DFT results

We ran transition-state theory on optB88-vdW//r2SCAN+rVV10 on the reaction [C2H5O]* + Hf(NMe2)4 → NMe2* + [C2H5O]Hf(NMe2)3 (Hf(NMe2)4 = tetrakis(dimethylamido)hafnium) at a full inhibitor layer of ethanol (bound by EtOH + OH* → C2H5O* + H2O; 4.7 per nm²) on amorphous Ta₂O₅ with 4.7 OH per 100 Å² of surface (1.27 nm² cell, gas at 10 Pa) (remark: not checked against measurements; from a constrained structure, not a true saddle; in the adsorbed product the ligand only bridges to the surface; one patch of a glass that a learned potential made; the products lie above the transition state; the slab has a lower form; with estimated vibrations) and found that its log10 of the net rate per site in s⁻¹, ignoring competing reactions (150 °C) is -2.8, its log10 of the net rate per site in s⁻¹, ignoring competing reactions (250 °C) is -3.6 and its log10 of the net rate per site in s⁻¹, ignoring competing reactions (350 °C) is -4.1.
When the reaction O-[C5H13O2Si]* + Hf(MeCp)2Me(OMe) → O-Hf(MeCp)2(OMe)* + [C5H13O2Si]Me* (Hf(MeCp)2Me(OMe) = methoxo(methyl)bis(methylcyclopentadienyl)hafnium) at a full inhibitor layer of trimethoxy(propyl)silane (bound by Si(nPr)(OMe)3 + H* → SiC5H13O2* + CH4O; 2.5 per nm²), less one molecule per cell, on amorphous HfO₂ with 6.7 OH per 100 Å² of surface (1.19 nm² cell, gas at 10 Pa) is calculated with transition-state theory on r2SCAN+rVV10 (remark: not checked against measurements; a spectator ligand has slipped on or left its metal; an unconfirmed saddle; one patch of a glass that a learned potential made; the product can fall back, so it assumes a further step that takes 1 s; with estimated vibrations), the log10 of the net rate per site in s⁻¹, ignoring competing reactions (150 °C) is -18.4, the log10 of the net rate per site in s⁻¹, ignoring competing reactions (250 °C) is -18.1 and the log10 of the net rate per site in s⁻¹, ignoring competing reactions (350 °C) is -18.0.
We ran transition-state theory on HSE06-D3(BJ)//r2SCAN+rVV10 on the reaction MoCl4* + H2 → MoHCl3* + HCl on SiOCH-like methylated a-SiO₂ (2.8 Si-CH₃/nm², 1.4 OH/nm²) after MoCl₅ has reacted with surface O-H to give surface O-MoCl₄ and release HCl (1.45 nm² cell, gas at 10 Pa) (remark: not checked against measurements; from a constrained structure, not a true saddle; one patch of a glass that a learned potential made; the reference surface relaxed to a lower form; the slab may have a lower form; with estimated vibrations) and found that its log10 of the net rate per site in s⁻¹, ignoring competing reactions (150 °C) is -3.3, its log10 of the net rate per site in s⁻¹, ignoring competing reactions (250 °C) is -1.9, its log10 of the net rate per site in s⁻¹, ignoring competing reactions (350 °C) is -1.0 and its log10 of the net rate per site in s⁻¹, ignoring competing reactions (450 °C) is -0.3.
When the reaction [C4H9S]* + Mo(cht)(CO)3 → [C4H9S]Mo(cht)(CO)2* + CO (Mo(cht)(CO)3 = tricarbonyl(cycloheptatriene)molybdenum) at a full inhibitor layer of butanethiol (bound by BuSH → C4H9S* + ½ H2; 5.9 per nm²) on Mo (110), bare (1.54 nm² cell, gas at 10 Pa) is calculated with transition-state theory on optB88-vdW//r2SCAN+rVV10 (remark: not checked against measurements; a higher saddle may lie on the way; a spectator ligand has slipped on or left its metal; from a constrained structure, not a true saddle; the products lie above the transition state; the separated products may be too high; with estimated vibrations), the log10 of the net rate per site in s⁻¹, ignoring competing reactions (150 °C) is -33.0, the log10 of the net rate per site in s⁻¹, ignoring competing reactions (250 °C) is -26.7 and the log10 of the net rate per site in s⁻¹, ignoring competing reactions (350 °C) is -22.7.
When the reaction [C4H7O2]* + HfCp(NMe2)3 → NMe2* + [C4H7O2]Hf(C5H5)(NMe2)2* (HfCp(NMe2)3 = (cyclopentadienyl)tris(dimethylamido)hafnium) at a full inhibitor layer of butanoic acid (bound by nPrCOOH → C4H7O2* + ½ H2; 6.3 per nm²) on Ru (0001), bare (1.57 nm² cell, gas at 10 Pa) is calculated with transition-state theory on rev-vdW-DF2//r2SCAN+rVV10 (remark: not checked against measurements; a surface atom is drawn up, over an unknown barrier; from a constrained structure, not a true saddle; its electronic state is in doubt; the final products' energy is unknown; with estimated vibrations), the log10 of the net rate per site in s⁻¹, ignoring competing reactions (150 °C) is -147.6, the log10 of the net rate per site in s⁻¹, ignoring competing reactions (250 °C) is -120.7 and the log10 of the net rate per site in s⁻¹, ignoring competing reactions (350 °C) is -102.5.
We ran transition-state theory on HSE06-D3(BJ)//r2SCAN+rVV10 on the reaction O-H* + RuO4 → O-RuO3(OH)* on amorphous Al₂O₃ with 7.2 OH per 100 Å² of surface (1.11 nm² cell, gas at 10 Pa) (remark: r2SCAN+rVV10 missed its lab check on sticking probabilities; includes a surface proton's move; one patch of a glass that a learned potential made; other bonds change too; the product can fall back, so it assumes a further step that takes 1 s; the slab has a lower form; with estimated vibrations) and found that its log10 of the net rate per site in s⁻¹, ignoring competing reactions (150 °C) is -15.4, its log10 of the net rate per site in s⁻¹, ignoring competing reactions (250 °C) is -15.1, its log10 of the net rate per site in s⁻¹, ignoring competing reactions (350 °C) is -14.9 and its log10 of the net rate per site in s⁻¹, ignoring competing reactions (450 °C) is -14.7.
We ran transition-state theory on rev-vdW-DF2//r2SCAN+rVV10 on the reaction N-H* + Ru(cymene)(chd) → N-Ru(cymene)(chd·H)* (Ru(cymene)(chd) = (1,3-cyclohexadiene)(p-cymene)ruthenium) at a full inhibitor layer of acetylacetone (enol) (bound by Hacac + NH2* → C5H7O2* + NH3; 3.4 per nm²), less one molecule per cell, on amorphous Si₃N₄ with surface densities of 4.3 NH₂ and 4.3 NH per nm² (1.16 nm² cell, gas at 10 Pa) (remark: not checked against measurements; a by-product's leaving isn't counted; a higher saddle may lie on the way; a spectator ligand has slipped on or left its metal; crowded by its periodic images; from a constrained structure, not a true saddle; its edge-sharing tetrahedra may be unusually reactive; one patch of a glass that a learned potential made; other bonds change too; the slab has a lower form; with estimated vibrations) and found that its log10 of the net rate per site in s⁻¹, ignoring competing reactions (150 °C) is -49.7, its log10 of the net rate per site in s⁻¹, ignoring competing reactions (250 °C) is -40.4 and its log10 of the net rate per site in s⁻¹, ignoring competing reactions (350 °C) is -34.0.
We ran transition-state theory on rev-vdW-DF2//r2SCAN+rVV10 on the reaction Ru(EtCp)2 → Ru(EtCp)* + EtCp* (Ru(EtCp)2 = bis(ethylcyclopentadienyl)ruthenium) at a full inhibitor layer of iodoethane (bound by EtI → C2H5* + I*; 2.7 per nm²) on Cu (111), bare (1.48 nm² cell, gas at 10 Pa) (remark: not checked against measurements; a surface atom is drawn up, over an unknown barrier; from a constrained structure, not a true saddle; the final products' energy is unknown; with estimated vibrations) and found that its log10 of the net rate per site in s⁻¹, ignoring competing reactions (150 °C) is -30.3, its log10 of the net rate per site in s⁻¹, ignoring competing reactions (250 °C) is -24.6 and its log10 of the net rate per site in s⁻¹, ignoring competing reactions (350 °C) is -20.7.